- Co3NPt (Pm-3m): M06-SX net moment 1.23 μB/atom
- CoMnRhTi3 (I4/mmm): HSE06 net moment 0.17 μB/atom
- L12 Fe3Pt, (110) plane strained biaxially by -1.2%: LDA (VWN) net moment 2.08 μB/atom; vs measured: unstrained Fe3Pt (Cu3Au (L1_2) type, ordered, Pm-3m): saturation moment per atom = 2.2 μB (extrapolated to 0 K, magnetization)
- CoLu6O12 (R-3): PBEsol net moment 0.15 μB/atom
- nickel cyanamide (P-6m2), P = 8 GPa: HSE06 net moment 0.00 μB/atom
- S5SeTaV2 (P3m1): LDA net moment 0.03 μB/atom
- Mg3O4V (P2/c), (100) plane strained biaxially by -2.4%: r²SCAN0 net moment 0.00 μB/atom
- Mn4ScTi (F-43m), (111) plane strained biaxially by -1%: mBEEF (remark: doubtful) net moment 0.53 μB/atom
- CoInIrTi (F-43m), using the ScIrCoIn cell parameters: OFR2 net moment 0.26 μB/atom
- paramontroseite VO2 (Pnma), +2.4% biaxial strain in the (010) plane: PBEsol net moment 0.33 μB/atom
- MnTe (Cmc21): GAM net moment 0.00 μB/atom
- alpha-Sr2VO4 (I4/mmm), +0.8% biaxial strain in the (100) plane: r²SCAN+D3(BJ)-ATM net moment 0.14 μB/atom